TiMoSe₄ (space group P-6m2) / GFN1-xTB (tight binding) (remark: doubtful: it relaxed to a cell whose proportions differ from the given one's by over 8%) / density of electronic states g(E) within roughly 0.4 eV on either side of the Fermi level 0.679 states/eV per atom
NaCl-type lanthanum phosphide / DFT-PBEsol / density of electronic states g(E) within roughly 0.4 eV on either side of the Fermi level 0.157 states/eV per atom
SrMg (space group Cmmm) / PBE+D3(BJ) / density of electronic states g(E) within roughly 0.4 eV on either side of the Fermi level 0.898 states/eV per atom
ordered Sn₀.₂₅Si₁.₂₅Ge₀.₅C (space group P3m1), neutral Si_Ge (3-fold site), 36 atoms per supercell / DFT-r2SCAN / density of electronic states g(E) within roughly 0.4 eV on either side of the Fermi level 0.145 states/eV per atom
Zr₂W₂C₃ (space group R3m), P_C (site 2 of 3), 1 in every 12 substituted / DFT-r2SCAN / density of electronic states g(E) within roughly 0.4 eV on either side of the Fermi level 0.395 states/eV per atom
scandium monosulfide (space group R-3m), Ti_Sc, biaxial ε∥ = +3% on (111), 25% Ti / DFT-r2SCAN / density of electronic states g(E) within roughly 0.4 eV on either side of the Fermi level 0.558 states/eV per atom / spin polarisation near the Fermi level 15.68 % / total magnetic moment per cell 1.787 μB / largest atomic spin magnetic moment 1.496 μB
NbMo₃As₄ (space group Pm), neutral V_Mo (site 3 of 3), biaxially strained by -1% in the (001) plane (ordered-cell indices), supercell of 32 atoms / r2SCAN+rVV10 / density of electronic states g(E) within roughly 0.4 eV on either side of the Fermi level 0.501 states/eV per atom
MgAg3 (space group I4/mmm), Cu substituting for Mg, 1 in 8 / DFT (LDA) / density of electronic states g(E) within roughly 0.4 eV on either side of the Fermi level 0.280 states/eV per atom